crystal; symmetry; case; theory; remark; result
F8MgO2V2; C2/m; ultrathin sheet, 2-layer; HSE06+D3(BJ); -; theoretical minimum direct energy gap 5.454 eV
PbFCl-type FNdSe(100) surface; -; 8.0-Å-thick slab; DFT-PBEsol; -; EA 4.79 eV
Ga2TeSe; P-6m2; Sb substituting for Te, 1 in 8; DFT (LDA); doubtful; "total spin moment per cell 0.000 Bohr magnetons; largest atomic spin magnetic moment 0.000 Bohr magnetons"
Al4Mn(110) surface; I4/m; 13.2-Å-thick slab; DFT-PBEsol; -; "electronic DOS in a window of about ±0.2 eV centered on the Fermi energy 0.503 states/eV per atom; degree of spin polarisation around E_F -2.49 %; largest atomic spin magnetic moment 1.989 Bohr magnetons"
CCsNSe(100) surface; Pnma; 4.0-Å-thick slab; DFT-r2SCAN; -; surface energy σ 0.12 J/m²
Au3V; P4/nmm; -; SevenNet-l3i5 (machine-learned potential); doubtful: it relaxed to a cell whose proportions differ from the given one's by over 8%; bulk modulus 153 GPa
AsCrTe; P213; -; PBEsol+DMFT; -; "largest long-lived d-shell local moment in the paramagnetic state 3.368 Bohr magnetons; maximum equal-time d-shell moment 3.577 Bohr magnetons"
wurtzite SZn; P63mc; Re dopant on a Zn site, sublattice concentration 1/24; DFT-r2SCAN; doubtful: the run may have ended in a false, metastable or unconverged electronic or spin state; energy of substitution 5.11 eV
ZrGe; Pnma; Ga substituting for Ge, 1 in 16; DFT-PBEsol; -; electronic DOS in a window of about ±0.4 eV centered on the Fermi energy 0.335 states/eV per atom
SnGe5Si2; Pmm2; Sb substituting for Sn, 1 in 4; DFT-r2SCAN; -; "cell parameter a 4.057 Å; b lattice parameter 8.102 Å; cell parameter along the c axis 5.732 Å; average nearest-neighbor distance at the 4-coordinate dopant site 2.631 Å; relative change in mean atomic volume 0.441 %"
Ag2AsSbSr(100) surface; P4/nmm; 4.6-Å-thick slab; HISS; doubtful; electronic DOS in a window of about ±0.2 eV centered on the Fermi energy 0.363 states/eV per atom
NiAs-type AlP; P63/mmc; Mo dopant on an Al site, sublattice concentration 1/24; PET-OMat-S (machine-learned potential); -; energy of substitution 0.63 eV